[PBEsol] InN2Sc (R-3m, no. 166), (11-20)-oriented surface, 4.9 Å film: WF = 3.98 eV
[PBEsol] BiIn2 (P63/mmc, no. 194), (11-20)-oriented surface, 5.4 Å film: WF = 4.30 eV
[LDA] Sb, slab cut parallel to the (10-11) plane, about 11 Å thick, with In for the outermost Sb (remark: doubtful: a label or description may not fit the structure that was computed): WF = 3.96 eV
[PBEsol] LaSr, slab cut parallel to the (11-20) plane, about 8 Å thick, with Ca for the outermost Sr: WF = 2.85 eV
[PBE] Mo2N (R-3m, no. 166), (11-20)-oriented surface, 7.3 Å film: WF = 4.10 eV [experiment: Mo2N (phase not stated): work function 5.33 eV]
[r2SCAN] O4TiW (Pmn21, no. 31), (100)-oriented surface, 8.5 Å film: WF = 3.36 eV
[PBE] CK4SeZn (R3m, no. 160), (11-20)-oriented surface, 11.1 Å film (remark: doubtful): WF = 2.33 eV
[PBE] AlCSiTa (R3m, no. 160), (11-20)-oriented surface, 6.1 Å film: WF = 4.06 eV